{"formula": "GaSe/HfSe2 van der Waals heterostructure", "xc": "r²SCAN+rVV10 with HSE06 band edges", "conduction band discontinuity ΔEc (positive if higher in GaSe) [eV]": 1.37}
{"formula": "LiH(100) on SrTiO3(100)", "xc": "r²SCAN+rVV10", "work of interfacial separation [J/m^2]": 1.48, "shortest interatomic distance across the interface [angstrom]": 1.97, "interfacial dipole shift [eV]": -0.198}
{"formula": "NbC(100) on cubic TaN(100)", "xc": "r²SCAN+rVV10", "work of interfacial separation [J/m^2]": 3.50, "shortest interatomic distance across the interface [angstrom]": 2.23, "contact potential Vc [eV]": 0.585}
{"formula": "HgCdTe2(001) [zincblende (100)]/InSb(100) heterojunction", "xc": "r²SCAN+rVV10 with HSE06 band edges", "valence band discontinuity ΔEv (positive if higher in HgCdTe2) [eV]": -0.510, "conduction band discontinuity ΔEc (positive if higher in HgCdTe2) [eV]": -0.167}
{"formula": "Cu5Ag4", "sg": "I4/mmm", "xc": "r²SCAN", "total magnetic moment per atom [μB/atom]": 0.00}
{"formula": "Cu(110)/CuInSe2(110)", "xc": "r²SCAN+rVV10 with HSE06 band edges", "remark": "this method failed a lab check: a barrier's change between two metals on one substrate", "Ec − EF at the interface [eV]": -0.0740, "EF − Ev at the interface [eV]": 0.816}
{"formula": "AlInAs2(100) [zincblende (110)]/HfS3(001) heterojunction", "xc": "r²SCAN+rVV10 with HSE06 band edges", "valence band discontinuity ΔEv (positive if higher in AlInAs2) [eV]": 1.37, "conduction band discontinuity ΔEc (positive if higher in AlInAs2) [eV]": 0.834}
{"formula": "CaMnO3(010)/K2HgO2(001) heterojunction", "xc": "r²SCAN+rVV10 with HSE06 band edges", "valence band discontinuity ΔEv (positive if higher in CaMnO3) [eV]": 0.537, "conduction band discontinuity ΔEc (positive if higher in CaMnO3) [eV]": -0.839}
{"formula": "Zr5Si3(10-10) on NbB(010), lattice match 3", "xc": "r²SCAN+rVV10", "work of interfacial separation [J/m^2]": 4.33, "shortest interatomic distance across the interface [angstrom]": 2.72, "contact potential Vc [eV]": -0.211}
{"formula": "amorphous SiO2/HfO2 with an oxide layer of Mg", "xc": "r²SCAN", "remark": "a learned potential made the glass", "additional thickness [angstrom]": 1.50, "energy difference ΔE per cation relative to the parent oxide crystal [eV]": 0.069}
{"formula": "CuAl(11-2) on α-W(110)", "xc": "r²SCAN+rVV10", "work of interfacial separation [J/m^2]": 4.16, "shortest interatomic distance across the interface [angstrom]": 2.44, "contact potential Vc [eV]": -0.600}
{"formula": "Fm-3m Au(110) on Pnma Ca3AsN(100)", "xc": "r²SCAN+rVV10", "remark": "this method failed a lab check: work of separation", "work of interfacial separation [J/m^2]": 2.08}
{"formula": "trigonal La2O3(0001) on ThO2(111)", "xc": "r²SCAN+rVV10", "work of interfacial separation [J/m^2]": 2.17, "shortest interatomic distance across the interface [angstrom]": 2.38, "interfacial dipole shift [eV]": -0.812}
{"formula": "WSe2/ZrNI van der Waals heterostructure", "xc": "r²SCAN+rVV10 with HSE06 band edges", "conduction band discontinuity ΔEc (positive if higher in WSe2) [eV]": 0.702}
{"formula": "TiAl3(001)/ScF3(100)", "xc": "r²SCAN+rVV10 with HSE06 band edges", "remark": "this method failed a lab check: a barrier's change between two metals on one substrate", "Ec − EF at the interface [eV]": 1.58, "EF − Ev at the interface [eV]": 7.21}
{"formula": "IrGe(011) on KAgO(110)", "xc": "r²SCAN+rVV10", "shortest interatomic distance across the interface [angstrom]": 1.84, "interfacial dipole shift [eV]": 3.22}
{"formula": "tetragonal YSi2(101) on HfGeO4(103)", "xc": "r²SCAN+rVV10", "shortest interatomic distance across the interface [angstrom]": 1.65, "interfacial dipole shift [eV]": -1.23}
{"formula": "TiN(100) on InSbS3(001)", "xc": "r²SCAN+rVV10", "shortest interatomic distance across the interface [angstrom]": 2.50, "interfacial dipole shift [eV]": -1.64}
{"formula": "H in Pt at 750 K", "xc": "r²SCAN", "segregation energy at the most favourable site [eV]": -0.618, "excess volume per solute atom [Å³]": 4.03}
{"formula": "Al0.1875Ga0.8125N/Al0.25Ga0.75N heterojunction on Al0.1875Ga0.8125N(0001)", "xc": "HSE06 + spin-orbit coupling", "remark": "this method failed a lab check: barrier for holes", "valence band discontinuity ΔEv (positive if higher in Al0.1875Ga0.8125N) [eV]": 0.0547}
{"formula": "NdGa2(0001)/SrSiO3(10-1)", "xc": "r²SCAN+rVV10 with HSE06 band edges", "remark": "this method failed a lab check: a barrier's change between two metals on one substrate; 4f levels left out", "Ec − EF at the interface [eV]": 1.01, "EF − Ev at the interface [eV]": 5.45}
{"formula": "AlAs0.0625Sb0.9375/InP0.5Sb0.5 on Al0.0625Ga0.9375Sb(001)", "xc": "HSE06 + spin-orbit coupling", "conduction band discontinuity ΔEc (positive if higher in InP0.5Sb0.5) [eV]": -0.898, "valence band discontinuity ΔEv (positive if higher in AlAs0.0625Sb0.9375) [eV]": -0.130, "calculated band gap Eg of AlAs0.0625Sb0.9375 [eV]": 1.51, "calculated band gap Eg of InP0.5Sb0.5 [eV]": 0.480}
{"formula": "Pt(100) on YPt2(100), lattice match 2", "xc": "r²SCAN+rVV10", "work of interfacial separation [J/m^2]": 4.27, "shortest interatomic distance across the interface [angstrom]": 2.76, "contact potential Vc [eV]": 1.42}
{"formula": "ZnSe(111)A on BaSi2O5(100)", "xc": "r²SCAN+rVV10", "work of interfacial separation [J/m^2]": 0.469, "shortest interatomic distance across the interface [angstrom]": 2.01, "interfacial dipole shift [eV]": 1.76}